Simulation summary

[HSE06 ΔSCF] amorphous Al2O3 film on amorphous SiO2, O atom (bonded to 3 Al at 1.76 to 1.92 Å; 2.5 Å from the defect's centre; 3.7 Å into the amorphous Al2O3 from the interface) at interstitial H (charge -1; 5.4 Å into the amorphous Al2O3 from the interface) in a stack (remark: atoms' shifts narrowly missed their lab check; one small model of the interface; includes a wider rearrangement of the stack; atoms move off their sites): core-level O 1s binding-energy shift (relative to the same atom without the defect) = -1.40 eV
[LAK on r²SCAN geometries] InAs (F-43m) with Y on 6.25% of the In sites (1.1×10²¹ cm⁻³), periodic array of neutral dopants, at the undoped r2SCAN+rVV10 lattice, no spin-orbit coupling (remark: not checked against measurements): mean energy of the lowest Y d level in the conduction band (above the valence band edge) = 2.53 eV, bottom of the lowest Y d level in the conduction band (above the valence band edge) = 2.14 eV, top of the lowest Y d level in the conduction band (above the valence band edge) = 3.08 eV, filling of the lowest Y d level in the conduction band = 0.0 %, share on Y of the lowest Y d level in the conduction band = 38 %
[scalar-relativistic MP2] an isolated pair of neutral V and Zr atoms, lowest electronic state found, relative to the separate atoms (remark: not checked against measurements): interaction energy (0.35 Å apart) = 4281.3 eV, interaction energy (0.4 Å apart) = 2950.6 eV, interaction energy (0.45 Å apart) = 2113.1 eV, interaction energy (0.5 Å apart) = 1552.5 eV, interaction energy (0.6 Å apart) = 881.2 eV, interaction energy (0.7 Å apart) = 519.5 eV
[harmonic transition-state theory on r²SCAN+rVV10//rev-vdW-DF2] elementary step CH2C(CH2)NH2* + * → CH2C(CH2)NH* + H* on NiSi2(111) with Si termination (remark: the same calculation in rev-vdW-DF2 missed its lab check on barriers): log10 of the forward rate constant in s⁻¹ (200 °C) = 6.0, log10 of the forward rate constant in s⁻¹ (300 °C) = 7.2, log10 of the forward rate constant in s⁻¹ (400 °C) = 8.0, log10 of the backward rate constant in s⁻¹ (300 °C, per site at unit coverages) = 3.4
[harmonic transition-state theory on optB88-vdW//rev-vdW-DF2] the reaction Ta(HF)(NH)* → Ta(NH)* + HF* on N-terminated ε-TaN(10-11) (remark: the same calculation in rev-vdW-DF2 missed its lab check on barriers; the barrier may be far too high, as the path may not begin at the reactant's lowest pose; only an estimate, as no saddle converged; a reactant or product has no intact minimum; further bonds break past the saddle): log10 of the forward rate constant in s⁻¹ (200 °C) = 7.0, log10 of the forward rate constant in s⁻¹ (300 °C) = 8.2, log10 of the forward rate constant in s⁻¹ (400 °C) = 9.1
[RPBE//r²SCAN+rVV10] otherwise H-covered Si(001)-2×1, reaction CH3* + H* → CH4(g) (recombinative desorption) at neighbouring atoms of two dimers in one row (Ge-CH3 and Ge-H), 2.36 nm² cell (remark: r2SCAN+rVV10 missed its lab check on barriers; a state with two lone dangling bonds may have a lower, spin-polarized form): activation barrier (from the start of the path) = 2.33 eV, reverse barrier (from the adsorbed products) = 1.34 eV
[r²SCAN] a-InGaZnO4 at a low density of 5.24 g/cm³, O atom (bonded to 1 In, 1 Ga and 2 Zn; 3.83 Å from the defect) at interstitial H (charge -1; as a hydroxyl; nearest metals In at 2.6 Å, Zn at 2.6 Å, Ga at 3.0 Å, Ga at 3.0 Å and Ga at 3.1 Å) (remark: not checked against measurements; a learned potential made the glass; metals trap two of the electrons, and in HSE06 such forms are almost never as stable as charge +1; without the cell's charged background, about 0.2 eV higher per unit of positive charge; with the core hole its sign may differ): initial-state O 1s binding-energy shift (relative to its element's mean in the defect-free film) = -0.09 eV, initial-state O 1s binding-energy shift (relative to the same atom without the defect) = 0.18 eV
[r²SCAN on r²SCAN+rVV10 geometries] gaseous methyltrioxorhenium (ReO3Me), O atom (bonded to Re; one of 3 alike), molecule in isolation: Bader charge of O (ground state) = -0.73 e, Bader charge of O (with the core hole, counting its charge) = -0.42 e